Simulation summary

monoclinic In<sub>4</sub>Zn<sub>2</sub>Se<sub>7</sub>S [Pm, monoclinic]
functional: r²SCANh
remark: doubtful: it includes the strain energy of another functional's geometry
excess enthalpy over a mechanical mixture of R3m ZnIn<sub>2</sub>S<sub>4</sub> and R3m ZnIn<sub>2</sub>Se<sub>4</sub>: 4.123 meV per atom